Relaxed structures from a DFT study of the step O-H* + MoO2Cl2 → O-MoO2Cl* + HCl on amorphous HfO2 with 6.7 OH per nm²

They can include metastable forms, forms that only their symmetry keeps from distorting, and reference structures, such as a clean host or a free molecule. Many lattices were held, and may come from another functional. Learned potentials proposed many of the starting structures, and made any amorphous part.

A slab (1 Cl, 13 H, 28 Hf, 1 Mo and 65 O atoms), relaxed in r2SCAN+rVV10 with the first 49 atoms held:
108
Lattice="11.0452 0 0 -0.3012 10.8186 0 0 0 24" pbc="T T F"
H 3.936 6.808 4.75
O 4.146 7.474 5.405
H 0.503 1.544 5.771
H 2.618 3.776 5.756
O 1.034 0.885 6.229
O 1.971 3.436 6.377
H 6.892 8.544 6.441
O 1.544 9.102 6.62
O 9.528 8.735 6.816
O 2.018 6.307 7.05
Hf 3.057 7.979 6.959
H 4.377 10.627 6.97
O 4.565 9.685 7.062
Hf -0.088 9.996 7.308
O 6.901 8.256 7.36
O 10.165 4.413 7.5
Hf 2.333 1.742 7.664
O 4.261 1.958 7.666
Hf 1.026 4.792 7.731
H 6.879 6.044 7.708
O 9.872 0.572 8.037
O 6.962 5.309 8.328
O 7.57 2.533 8.501
Hf 8.725 8.243 8.532
O 1.72 0.124 8.682
Hf 5.617 9.168 8.792
O 1.548 3.061 8.88
Hf 8.717 4.309 8.859
O 3.958 7.954 8.867
Hf 5.618 2.347 9.106
O 9.403 6.454 9.14
O 10.53 9.066 9.181
O 5.564 0.263 9.317
Hf 8.797 1.012 9.53
O 0.983 5.385 9.622
O 7.66 9.826 9.586
O 5.046 4.194 9.701
O 6.887 7.56 9.723
O 9.74 2.813 9.966
Hf 6.206 5.764 10.44
O 1.466 8.172 10.411
Hf 0.732 10.249 10.45
Hf -0.152 6.857 10.578
Hf 0.517 3.438 10.67
O 7.726 4.499 10.706
O 4.279 2.08 10.811
Hf 3.387 7.977 10.929
O 5.192 9.052 10.918
O 6.846 1.814 10.953
O 9.959 0.163 11.012
O 0.981 1.474 11.083
O 4.172 6.114 11.073
O 10.291 5.036 11.334
O 2.798 10.17 11.307
Hf 5.17 0.305 11.384
Hf 4.016 4.007 11.499
O 9.41 8.102 11.536
Hf 7.381 8.675 11.51
O 2.083 3.855 11.903
O 6.766 6.861 12.23
O 5.764 4.257 12.337
O 6.687 10.442 12.259
Hf 7.472 3.138 12.36
O 0.454 9.911 12.476
O 0.409 6.866 12.644
Hf 10.789 1.062 12.731
O 8.855 1.731 13.007
O -0.081 3.152 12.967
O 3.046 8.109 13.006
O 4.425 0.19 13.271
Hf 10.217 5.157 13.319
O 8.263 4.721 13.548
Hf 10.162 8.608 13.485
Hf 2.257 10.093 13.5
H 5.726 4.956 13.588
O 7.956 8.755 13.616
O 3.177 5.182 13.726
O 1.578 1.226 13.807
O 6.546 1.874 13.808
Hf 7.917 0.15 13.899
Hf 1.838 3.324 13.901
O 3.892 2.886 14.067
Hf 1.917 6.804 14.113
O 9.628 10.53 14.135
Hf 7.449 6.684 14.194
O 9.494 6.849 14.308
O 5.797 5.375 14.525
O 0.742 5.052 14.554
O 1.003 8.617 14.595
Hf 4.932 1.341 14.848
H 5.227 8.243 15.21
O 6.115 7.938 15.439
O 3.173 10.643 15.429
O 6.59 0.039 15.529
Hf 4.154 4.637 15.476
O 2.993 6.429 15.895
O 2.331 3.598 15.981
H 6.15 10.013 15.984
O 5.051 2.842 16.332
O 7.65 6.316 16.304
H 2.74 10.471 16.271
H 1.657 4.159 16.385
H 3.174 7.011 16.652
H 5.573 2.958 17.13
O 5.12 5.42 17.22
Mo 6.22 6.827 17.246
Cl 4.499 8.506 17.708
O 6.876 7.044 18.777

A slab (1 Cl, 13 H, 28 Hf, 1 Mo and 65 O atoms), relaxed in rev-vdW-DF2 with the first 49 atoms held:
108
Lattice="11.0452 0 0 -0.3012 10.8186 0 0 0 24" pbc="T T F"
H 3.936 6.808 4.75
O 4.146 7.474 5.405
H 0.503 1.544 5.771
H 2.618 3.776 5.756
O 1.034 0.885 6.229
O 1.971 3.436 6.377
H 6.892 8.544 6.441
O 1.544 9.102 6.62
O 9.528 8.735 6.816
O 2.018 6.307 7.05
Hf 3.057 7.979 6.959
H 4.377 10.627 6.97
O 4.565 9.685 7.062
Hf -0.088 9.996 7.308
O 6.901 8.256 7.36
O 10.165 4.413 7.5
Hf 2.333 1.742 7.664
O 4.261 1.958 7.666
Hf 1.026 4.792 7.731
H 6.879 6.044 7.708
O 9.872 0.572 8.037
O 6.962 5.309 8.328
O 7.57 2.533 8.501
Hf 8.725 8.243 8.532
O 1.72 0.124 8.682
Hf 5.617 9.168 8.792
O 1.548 3.061 8.88
Hf 8.717 4.309 8.859
O 3.958 7.954 8.867
Hf 5.618 2.347 9.106
O 9.403 6.454 9.14
O 10.53 9.066 9.181
O 5.564 0.263 9.317
Hf 8.797 1.012 9.53
O 0.983 5.385 9.622
O 7.66 9.826 9.586
O 5.046 4.194 9.701
O 6.887 7.56 9.723
O 9.74 2.813 9.966
Hf 6.206 5.764 10.44
O 1.466 8.172 10.411
Hf 0.732 10.249 10.45
Hf -0.152 6.857 10.578
Hf 0.517 3.438 10.67
O 7.726 4.499 10.706
O 4.279 2.08 10.811
Hf 3.387 7.977 10.929
O 5.192 9.052 10.918
O 6.846 1.814 10.953
O 9.973 0.159 11.014
O 0.996 1.478 11.095
O 4.162 6.107 11.08
O 10.287 5.032 11.346
O 2.809 10.173 11.317
Hf 5.162 0.301 11.398
Hf 4.007 4.008 11.502
Hf 7.383 8.671 11.527
O 9.411 8.1 11.553
O 2.073 3.863 11.935
O 6.755 6.857 12.251
O 6.686 10.442 12.28
Hf 7.47 3.132 12.38
O 5.749 4.238 12.371
O 0.464 9.901 12.49
O 0.418 6.862 12.663
Hf 10.801 1.059 12.752
O 8.859 1.724 13.01
O -0.083 3.15 13.009
O 3.058 8.102 13.023
O 4.432 0.208 13.302
Hf 10.218 5.155 13.343
Hf 10.17 8.602 13.515
Hf 2.266 10.093 13.531
O 8.253 4.725 13.572
H 5.712 4.942 13.633
O 7.95 8.752 13.652
O 1.59 1.217 13.837
O 3.183 5.161 13.778
Hf 7.924 0.146 13.93
O 6.564 1.879 13.866
Hf 1.842 3.329 13.952
Hf 1.927 6.799 14.15
O 3.893 2.868 14.17
Hf 7.441 6.686 14.237
O 9.642 10.53 14.171
O 9.496 6.846 14.35
O 0.736 5.058 14.603
O 5.792 5.366 14.577
O 1.009 8.617 14.634
Hf 4.954 1.318 14.918
H 5.151 8.176 15.263
O 6.074 7.953 15.499
O 3.192 10.602 15.472
Hf 4.156 4.616 15.555
O 6.312 10.814 15.572
O 3.009 6.435 15.944
H 6.175 9.907 15.93
O 2.307 3.601 16.055
H 2.766 10.406 16.324
O 5.06 2.814 16.424
O 7.655 6.348 16.356
H 1.626 4.174 16.455
H 3.182 7.027 16.711
H 5.589 2.928 17.231
O 5.142 5.4 17.301
Mo 6.22 6.834 17.326
Cl 4.462 8.462 17.821
O 6.897 7.052 18.861

A slab (1 Cl, 13 H, 28 Hf, 1 Mo and 65 O atoms), relaxed in PBEsol with the first 49 atoms held:
108
Lattice="11.0452 0 0 -0.3012 10.8186 0 0 0 24" pbc="T T F"
H 3.936 6.808 4.75
O 4.146 7.474 5.405
H 0.503 1.544 5.771
H 2.618 3.776 5.756
O 1.034 0.885 6.229
O 1.971 3.436 6.377
H 6.892 8.544 6.441
O 1.544 9.102 6.62
O 9.528 8.735 6.816
O 2.018 6.307 7.05
Hf 3.057 7.979 6.959
H 4.377 10.627 6.97
O 4.565 9.685 7.062
Hf -0.088 9.996 7.308
O 6.901 8.256 7.36
O 10.165 4.413 7.5
Hf 2.333 1.742 7.664
O 4.261 1.958 7.666
Hf 1.026 4.792 7.731
H 6.879 6.044 7.708
O 9.872 0.572 8.037
O 6.962 5.309 8.328
O 7.57 2.533 8.501
Hf 8.725 8.243 8.532
O 1.72 0.124 8.682
Hf 5.617 9.168 8.792
O 1.548 3.061 8.88
Hf 8.717 4.309 8.859
O 3.958 7.954 8.867
Hf 5.618 2.347 9.106
O 9.403 6.454 9.14
O 10.53 9.066 9.181
O 5.564 0.263 9.317
Hf 8.797 1.012 9.53
O 0.983 5.385 9.622
O 7.66 9.826 9.586
O 5.046 4.194 9.701
O 6.887 7.56 9.723
O 9.74 2.813 9.966
Hf 6.206 5.764 10.44
O 1.466 8.172 10.411
Hf 0.732 10.249 10.45
Hf -0.152 6.857 10.578
Hf 0.517 3.438 10.67
O 7.726 4.499 10.706
O 4.279 2.08 10.811
Hf 3.387 7.977 10.929
O 5.192 9.052 10.918
O 6.846 1.814 10.953
O 9.967 0.166 11.004
O 0.983 1.473 11.077
O 4.177 6.11 11.072
O 10.291 5.033 11.332
O 2.798 10.161 11.31
Hf 5.178 0.306 11.382
Hf 4.022 4.007 11.504
O 9.413 8.105 11.538
Hf 7.386 8.669 11.507
O 2.09 3.842 11.896
O 6.771 6.858 12.227
O 6.692 10.44 12.248
Hf 7.481 3.138 12.358
O 5.77 4.262 12.358
O 0.455 9.91 12.476
O 0.403 6.861 12.644
Hf 10.797 1.062 12.729
O 8.864 1.739 13.007
O -0.076 3.154 12.963
O 3.044 8.097 13
O 4.421 0.197 13.263
Hf 10.219 5.16 13.317
O 8.26 4.732 13.548
Hf 10.164 8.604 13.483
Hf 2.259 10.085 13.493
H 5.73 4.966 13.561
O 7.951 8.749 13.623
O 3.178 5.161 13.706
O 1.582 1.22 13.804
O 6.559 1.872 13.815
Hf 7.923 0.151 13.886
Hf 1.845 3.319 13.896
O 3.899 2.871 14.08
Hf 1.92 6.793 14.114
O 9.631 10.526 14.126
Hf 7.454 6.691 14.202
O 9.5 6.848 14.318
O 5.789 5.408 14.52
O 0.745 5.049 14.555
O 1.008 8.608 14.587
Hf 4.948 1.318 14.853
H 5.177 8.177 15.276
O 3.188 10.614 15.415
Hf 4.161 4.616 15.464
O 6.112 7.983 15.492
O 6.292 10.804 15.494
H 6.171 9.876 15.817
O 3.007 6.404 15.881
O 2.323 3.609 15.973
O 5.042 2.819 16.334
H 1.647 4.215 16.334
O 7.645 6.319 16.303
H 2.763 10.426 16.269
H 3.229 7.006 16.638
H 5.545 2.956 17.154
O 5.141 5.363 17.221
Mo 6.203 6.799 17.249
Cl 4.391 8.362 17.727
O 6.852 7.039 18.784
